crystal & space group & system & method & remark & result \\
\hline
YZn5 & #191 & - & r2SCAN, for the best-conducting or the mean polarisation & above a zero of ε1 at 1.13 eV that is too damped to count & energy of the lowest plasmon for the best-conducting or the mean polarisation 11.63 eV \\
BrTeY & #11 & - & HSE06 & - & theoretical least direct gap 2.32 eV \\
LuNa2O4Sc & #10 & - & HSE06 & - & theoretical band gap 5.8 eV \\
AgLaSe2 & #14 & - & r2SCAN, averaged at 300 K & - & mean hole mass 0.49 mₑ \\
AgBi2NaS4 & #12 & element: Ag & PBEsol, harmonic & - & lowest optical phonon at Γ (negative if imaginary) by PBEsol 51 cm⁻¹; highest phonon at Γ without the LO shift by PBEsol 250 cm⁻¹; lowest phonon among the waves that double the cell (negative if imaginary) by PBEsol 33 cm⁻¹; most imaginary phonon (negative, or 0 if there is none) by PBEsol 0 cm⁻¹; top of the phonon spectrum by PBEsol 261 cm⁻¹; mean phonon frequency by PBEsol 137 cm⁻¹ \\
Ta6NbAl & Pm-3 & - & r²SCAN & - & net magnetic moment 0.0 μB per atom \\
CdCl & C2/m & - & r²SCAN & - & electronic permittivity 4.75 \\
Cl2HfOZr & #156 & - & optB86b-vdW & - & formation energy -2.0 eV per atom \\
ZnMoO4 & P2/c & - & r2SCAN with independent particles and HSE06's gap, at long wavelengths & - & long-wave birefringence by independent particles 0.197; long-wave refractive index by independent particles 2.38 \\
ClF6Rb & #148 & - & r2SCAN+rVV10 & - & highest vibration at Γ, without the longitudinal shift 573 cm⁻¹; strongest Raman line between 120 and 400 cm⁻¹ 373 cm⁻¹; scattering efficiency of the strongest Raman line between 120 and 400 cm⁻¹ 323.1 10⁻⁹ per cm and steradian; scattering efficiency of all the Raman lines between 120 and 400 cm⁻¹, longitudinal ones aside 453.6 10⁻⁹ per cm and steradian; share of the strongest Raman line between 120 and 400 cm⁻¹ in the spectrum's area 49 % \\
ordered Cd0.5Zn0.5Se & #160 & - & the Wannier-Mott model (on r2SCAN's masses and permittivity) & - & radius of the exciton by the Wannier-Mott model 46.0 Å; binding energy of the exciton by the Wannier-Mott model 0.024 eV \\
Ge3As2S3 & Pmn21 & - & r2SCAN+rVV10, averaged at 300 K & - & mean hole mass 0.26 mₑ \\